crystal & case & functional & remark & thermochemical threshold energy at 0 K [eV] \\
\hline
gas-phase dissociative electron attachment e⁻ + TiCl(NMe2) → TiCl + NMe2⁻ & - & PBE0-D3(BJ)//ωB97X-D3(BJ) & not checked against measurements & 3.07 \\
the gas-phase dissociative ionization e⁻ + WF5(NHtBu) → WF4(NHtBu) + F⁺ + 2 e⁻ & - & B2GP-PLYP-D3(BJ)//ωB97X-D3(BJ) & not checked against measurements & 21.79 \\
gas-phase dissociative electron attachment e⁻ + AlH2(NHtBu) → AlH2⁻ + NHtBu & - & PBE0-D3(BJ)//ωB97X-D3(BJ) & not checked against measurements & 3.16 \\
the gas-phase dissociative electron attachment e⁻ + AsOF → AsF⁻ + O & - & CCSD(T)//ωB97X-D3(BJ) & not checked against measurements & 4.59 \\
the gas-phase dissociative ionization e⁻ + SiH2Cl → SiHCl + H⁺ + 2 e⁻ & - & r2SCAN-D4//ωB97X-D3(BJ) & not checked against measurements & 16.36 \\
gas-phase dissociative ionization e⁻ + InMe(NCO) → InMe + NCO⁺ + 2 e⁻ & - & r2SCAN-D4//ωB97X-D3(BJ) & not checked against measurements & 14.44 \\
the gas-phase dissociative ionization e⁻ + MoMe6 → MoMe5⁺ (rearranged) + CH3 + 2 e⁻ & - & ωB97M-V//ωB97X-D3(BJ) & not checked against measurements & 7.34 \\
gas-phase dissociative electron attachment e⁻ + TiCp2Cl2 → TiCp2Cl + Cl⁻ & - & PBE0-D3(BJ)//ωB97X-D3(BJ) & not checked against measurements & -0.44 \\
gas-phase dissociative electron attachment e⁻ + MoO(NMe2) → Mo(NMe2)⁻ + O & - & PBE0-D3(BJ)//ωB97X-D3(BJ) & not checked against measurements & 6.04 \\
the gas-phase dissociative ionization e⁻ + MgF(OH) → MgF + OH⁺ + 2 e⁻ & - & PBE0-D3(BJ)//ωB97X-D3(BJ) & not checked against measurements & 17.33 \\
electron-induced dipolar dissociation of gaseous ClCN into CCl⁻ and N⁺ & parent molecule: cyanogen chloride & CCSD(T)//ωB97X-D3(BJ) & not checked against measurements & 21.12 \\
gas-phase DEA channel Ir(CO)3(NO) + e⁻ → Ir(CO)2(NO)⁻ + CO & - & r2SCAN-D4//ωB97X-D3(BJ) & not checked against measurements & -0.73 \\
gas-phase negative ion formation via e⁻ + SbHF2 → SbF2⁻ + H & - & B2GP-PLYP-D3(BJ)//ωB97X-D3(BJ) & not checked against measurements & 1.27 \\
electron-impact ion-pair formation from gas-phase PF2Cl giving PFCl⁺ and F⁻ & - & CCSD(T)//ωB97X-D3(BJ) & not checked against measurements & 10.65 \\
gas-phase dissociative electron attachment e⁻ + AlCl(NHMe) → AlCl⁻ + NHMe & - & PBE0-D3(BJ)//ωB97X-D3(BJ) & not checked against measurements & 1.92 \\
ionizing electron–GaH2(PH3) collision producing GaH2 + PH3⁺ + 2e in the gas phase & - & CCSD(T)//ωB97X-D3(BJ) & not checked against measurements & 10.27 \\
the gas-phase dissociative ionization e⁻ + AlMe(O2CH) → Al(O2CH)⁺ + CH3 + 2 e⁻ & - & r2SCAN-D4//ωB97X-D3(BJ) & not checked against measurements & 10.04 \\
gas-phase dissociative electron attachment e⁻ + ZnMe(CH2tBu) → Zn(CH2tBu) + CH3⁻ & - & B2GP-PLYP-D3(BJ)//ωB97X-D3(BJ) & not checked against measurements & 3.08 \\
gas-phase ion-pair formation e⁻ + TiCl2(OMe)2 → TiCl(OMe)2⁺ + Cl⁻ + e⁻ & - & ωB97M-V//ωB97X-D3(BJ) & not checked against measurements & 7.90 \\
gas-phase dissociative electron attachment e⁻ + GeCl2(NMe2)2 → GeCl(NMe2)2 + Cl⁻ & - & r2SCAN-D4//ωB97X-D3(BJ) & not checked against measurements & 0.34 \\
dissociative electron ionisation of an isolated CF2BrI molecule into CF2I⁺, atomic bromine and 2 outgoing electrons & - & ωB97M-V//ωB97X-D3(BJ) & - & 10.68 \\
dissociative electron ionisation of an isolated LaOF molecule into LaO⁺, atomic fluorine and 2 outgoing electrons & - & ωB97M-V//ωB97X-D3(BJ) & not checked against measurements & 11.32 \\
the gas-phase dissociative ionization e⁻ + RhCp(CO)2 → Rh(CO)2⁺ + Cp + 2 e⁻ & - & PBE0-D3(BJ)//ωB97X-D3(BJ) & not checked against measurements; a ground state's spin is unsure & 11.55 \\
gas-phase negative ion formation via e⁻ + TeO2Br → TeOBr⁻ + O & - & ωB97M-V//ωB97X-D3(BJ) & not checked against measurements; a ground state's spin is unsure & 0.00 \\